DFT results

Pt on Hf's site in HfZrO4 (Pc) (net spin 0 μB at charge -2 and 1 μB at charge -3, in a metastable form at charge -2) was studied in DFT (r2SCAN) (remark: it has rearranged away from the named sites; one charge is never the lowest (negative U); the carrier changes its orbital on the way; the host also self-traps holes; such barriers missed their lab check, and real ones can be far lower), where its hole capture barrier E_b (classical, CCD, initial charge state q = -3) equals 0.91 eV and its Marcus barrier for hole capture in charge state -3 equals 0.45 eV.
Pt in place of one Ru atom in the top plane of the Ru(10-10) surface was studied in rev-vdW-DF2, where its Δz of Pt from the topmost clean-surface atoms (positive outward) equals 0.06 angstrom, its Pt displacement from the ideal lattice site equals 0.06 angstrom, its nearest-neighbor Pt–Ru distance equals 2.66 angstrom, its Bader charge on Pt equals -0.49 e and its maximum displacement of the host atoms equals 0.03 angstrom.
Within r2SCAN+rVV10, the reaction Hf-O + HF → Hf-F + H-O of one molecule with one Hf-O bond in HfO2 with an amorphous structure (at one 2.17 Å bond picked as typical, with the attacked Hf bonded to 7 O, and the leaving O to 4 Hf at angles of 101°, 106° and 130° to the bond, before the molecule comes) (remark: a learned potential made the glass) is found to have a net atomic charge on the attacked Hf (Bader) of 2.66 e and a Bader charge q(O) of the leaving atom of -1.31 e.
Within ωB97M-V//PBE0-D3(BJ), the gas-phase reaction Ca(triaz)2 → Ca(triaz) + triaz (triaz: 1,3-diisopropyltriazenido) (remark: not checked against measurements) is found to have a BDE_298 of 432.5 kJ/mol, a Gibbs free energy of reaction at 298 K and 1 bar of 373 kJ/mol, a Gibbs free energy of reaction at 500 K and 1 bar of 330 kJ/mol and a Gibbs free energy of reaction at 700 K and 1 bar of 286 kJ/mol.
the gas-phase dissociation SbCl2(NHMe) → SbCl2 + NHMe was studied in r2SCAN-D4//ωB97X-D3(BJ) (remark: not checked against measurements), where its bond dissociation energy (BDE) at 0 K equals 2.43 eV.
Within rev-vdW-DF2, the reaction CCHCHCHC* + O* → CCHCHCC* + OH* on the Ir(211) surface (remark: not checked against measurements) is found to have a reaction energy with each species adsorbed separately of 0.27 eV.
non-polar orthorhombic (Pbcn) Hf0.5Zr0.5O2 with Ce on 6.25% of the cation sites (clamped to the polar phase's (001) plane at -1% biaxial strain, in its own lowest orientation, one quasi-random Hf15Zr15Ce2O64 cell) was studied in r2SCAN+rVV10, where its average effective coordination number of Ce equals 5.8, its average length of bonds to Ce equals 2.237 angstrom, its average effective coordination number of Hf equals 5.8, its average length of bonds to Hf equals 2.086 angstrom, its average effective coordination number of Zr equals 5.8 and its average length of bonds to Zr equals 2.097 angstrom.
An F atom (in F3Si; bonded to Si; one of 2 alike) of reacted SiF4 (split into F3Si (on O and Zr) and F (on Zr)) on bare monoclinic ZrO2(-111) (coverage 0.75 per nm²) was studied in HSE06 ΔSCF on r2SCAN+rVV10 geometries (remark: its lab check passed, but had no case like this; other products may be lower), where its F 1s core-electron binding energy (CEBE) from the adsorbate-free substrate's vacuum level on a scale anchored to one measured line equals 692.55 eV.
Within DFT (r2SCAN), interstitial H in amorphous In-Ga oxide (In:Ga = 1:5) (charge -1, with H bonded to In at 1.72 Å, and 2.34 Å from the nearest O) (remark: a learned potential made the glass; this method's wavenumbers just missed their lab check) is found to have a harmonic ν_max of H of 1794 1/cm and a Bader charge of H of -0.35 e.
Within r2SCAN+rVV10, one NH3 molecule in H-containing amorphous SiOCN (11 at.% H, simulated as Si40O40N18C10H14) (remark: not checked against measurements; the glass is a bond-switching model) is found to have an E_sol (most stable site, vs. free gas, < 0 if bound, median of 5 cells) of -0.74 eV and an E_sol + ΔZPE (lowest-energy site, free-gas reference, negative if bound, median of 5 cells) of -0.65 eV.
The etch step (*O)2SiF2 + HCl(g) → (*O)SiClF2 + *OH (HCl breaking the Si-O back bond; once the site has reacted with 1 HF) on a-SiO2 slab carrying 1.4 free OH per nm² of surface (Si site with initial bond lengths Si-F 1.58, 1.58 Å and Si-O 1.59, 1.60 Å, breaking the 1.60 Å bond, 1.45 nm² cell) was studied in r2SCAN+rVV10 (remark: one patch of a glass that a learned potential made; one site of one small amorphous model; the surface is metastable, as it has a lower form), where its change in zero-point energy from the adsorbed reactant to the transition state equals -0.02 eV, its ZPE correction to the transition-state energy relative to the separated reactants equals 0.03 eV, its ΔZPE for reactant adsorption equals 0.04 eV and its vibrational zero-point correction to the product energy with respect to the infinitely separated reactants equals 0.11 eV.
Within DFT (r2SCAN), an O atom (bonded to 2 In and 1 Ga; 3.21 Å from the defect) at an O vacancy holding one H (charge +1; as H on metal; the missing O was bonded to 3 In and 1 Zn; nearest metals Zn at 2.0 Å, In at 2.2 Å, In at 2.5 Å, In at 2.5 Å and In at 3.6 Å) in amorphous InGaZnO_x (In/Ga/Zn molar ratio 3/1/2) (remark: such values missed their lab check; a learned potential made the glass) is found to have a ¹⁷O C_Q of 5.31 MHz and a quadrupolar asymmetry parameter η_Q of 0.41.
Within PBEsol on r2SCAN geometries, the recoil ejection of P from the surface of bare GaP(110) (kick along the outward normal to the P atom, which has 3 P-Ga bonds to the surface and lies 0.01 Å below the highest atom, 1.25 nm² cell at 0 K) (remark: not checked against measurements) is found to have a neutral P removal energy at frozen geometry of 6.45 eV.
Within scalar-relativistic Hartree-Fock, the isolated neutral Al–Sb diatomic system (lowest-energy spin-unrestricted solution found) (remark: unlike r2SCAN's) is found to have a twice the total spin projection (2S_z) at 2 Å of 2.
C2H4* → 2 CH2* on the Si-terminated (112) surface of tetragonal WSi2 was studied in r2SCAN+rVV10//rev-vdW-DF2 (remark: not checked against measurements; the surface itself rearranges), where its reaction energy with each species adsorbed separately equals 0.01 eV.
Within optB88-vdW//rev-vdW-DF2, the elementary step SiClF* → SiCl* + F* at the Ni/Si-terminated (111) surface of NiSi (remark: not checked against measurements) is found to have a reaction energy with each species adsorbed separately of -0.66 eV.